DFT results

Q: What does r2SCAN on HSE06 geometries give for the germanium–hafnium complex (Ge_Y–Hf_Y) in C-type Y2O3 (charge -1, spin 1/2, on the Y site with 6 O at a mean 2.28 Å and the Y site with 6 O at a mean 2.28 Å, about C1 symmetry, nucleus: O with 3 Y at 2.18 to 2.24 Å, 2.95 Å from the atom with the most spin) (remark: in a test radical the isotropic part was over 25% off the all-electron value)?
A: The isotropic ¹⁷O hyperfine coupling a is -11.0 MHz and the axial ¹⁷O hyperfine coupling b (A∥ = a + 2b) is -2.98 MHz.

Q: What does ωB97M-V/SMD//B3LYP-D4 with no outer waters give for Sr(SO4)(OH)(H2O)5⁻ (aq) (capped trigonal prismatic, singlet, ligand bound by 1 sulfuryl O; ligand, in any protonation state: sulfate)?
A: The HOMO energy is -9.763 eV, the LUMO energy (may be a diffuse state) is 0.469 eV, the continuum solvation energy is -421.1 kJ/mol and the dipole moment (about the center of mass) is 20.97 D.